Calculated properties

We ran r²SCAN on the (110) surface of NaAg2 [Fd-3m] (ending in Ag over NaAg) and found that its workfunction is 3.80 eV.

We ran r²SCAN on the (0001) face of zinc titanium nitride ZnTi3N2 [P63/mmc] (outermost layer Ti, subsurface N) and found that its workfunction is 4.82 eV.

We ran r²SCAN on the (001) face of palladium arsenide Pd2As [Cmc21] (outermost layer Pd, subsurface As) and found that its workfunction is 4.65 eV.

When the (001) face of iron aluminum silicide Fe3AlSi2 [P4/mmm] (outermost layer Fe, subsurface Si) is calculated with r²SCAN, the workfunction is 4.19 eV.

When the (001) surface of CoCu3Al4 [P4/mmm] (ending in Al over Cu, Al and Co) is calculated with r²SCAN, the workfunction is 4.64 eV.

We ran r²SCAN on ordered Sn0.125Ge0.875 (110) [P-43m] (outermost layer SnGe3, subsurface 4 Ge) and found that its workfunction is 4.61 eV.

When the (0001) surface of Li13Sn5 [P-3m1] (ending in half a plane of Li over Li and Sn) is calculated with r²SCAN, the workfunction is 2.45 eV.

We ran r²SCAN on AlB2-type CrB2 (10-10) [P6/mmm] (outermost layer a half-occupied layer of Cr, subsurface B) and found that its workfunction is 4.58 eV. When CrB2 (P6/mmm) is measured, the work function is 3.18 eV (extrapolated to 0 K from linear high-temperature dependence).

When the (101) face of CaHf2Rh3 intermetallic [P4/mmm] (outermost layer Hf, subsurface Rh) is calculated with r²SCAN, the workfunction is 3.42 eV.

When the (100) face of HfNiCuIn intermetallic [F-43m] (outermost layer a half-occupied layer of NiCu, subsurface HfIn) is calculated with r²SCAN, the workfunction is 4.35 eV.

When the (210) face of aluminum titanium nitride Al3TiN4 [Pm-3m] (outermost layer Al2N2, subsurface AlTiN2) is calculated with r²SCAN, the workfunction is 3.36 eV.

We ran r²SCAN on pyrite-type PtSb2 (110) (outermost layer a half-occupied layer of Sb, subsurface PtSb) and found that its workfunction is 4.61 eV.

We ran r²SCAN on the (110) surface of Mg5Pd10Si16 [F-43m] (ending in 4 Si over Mg) and found that its workfunction is 4.44 eV.

When the (100) face of uranium molybdenum silicide U2Mo3Si4 [P21/c] (outermost layer Si, subsurface U) is calculated with r²SCAN, the workfunction is 3.84 eV.

We ran r²SCAN on the (111) face of Ru2AlSn intermetallic [Fm-3m] (outermost layer Ru, subsurface Al) and found that its workfunction is 4.41 eV.

When the (103) face of barium bismuth oxide Ba4Bi3O10 [I4/mmm] (outermost layer O, subsurface Ba) is calculated with r²SCAN, the workfunction is 3.37 eV.

When the (010) surface of HfAu3 [Pmmn] (ending in HfAu over 2 Au) is calculated with r²SCAN, the workfunction is 3.80 eV.

When the (10-10) face of Hf2Ta2Al3 intermetallic [P6/mmm] (outermost layer Ta2Al, subsurface Hf) is calculated with r²SCAN, the workfunction is 4.34 eV.

We ran r²SCAN on half-Heusler HoPdBi (100) (outermost layer HoBi, subsurface Pd) and found that its workfunction is 3.22 eV.

We ran r²SCAN on the (110) surface of Rh2ZnGe [Fm-3m] (ending in Rh2ZnGe over Rh2ZnGe) and found that its workfunction is 4.92 eV.

We ran r²SCAN on cubic Laves phase LaAl2 (110) [Fd-3m] (outermost layer a half-occupied layer of Al, subsurface LaAl) and found that its workfunction is 3.65 eV.

When the (101) face of La6Co13Sn intermetallic [I4/mcm] (outermost layer La, subsurface Co and LaCo) is calculated with r²SCAN, the workfunction is 2.52 eV.

We ran r²SCAN on D019 Ti3In (10-10) (outermost layer TiIn, subsurface 2 Ti) and found that its workfunction is 4.22 eV.

We ran r²SCAN on the (001) face of lanthanum cobalt gallium carbide La2Co2Ga2C [C2/m] (outermost layer La, subsurface Ga) and found that its workfunction is 2.62 eV.